DFT results

At the r2SCAN level, Co2RuSn3 in Pmma, No. 51 shows a calculated band gap of 0.00 eV.
At the HSE06 level, C2LaLiN4 in P21/m, No. 11 shows a calculated band gap of 4.28 eV.
According to HSE06, ZnAlSbTe in R3m has a calculated band gap of 2.05 eV.
According to r2SCAN+rVV10, MgTeY2 in Cmcm, No. 63 has a calculated band gap of 0.00 eV.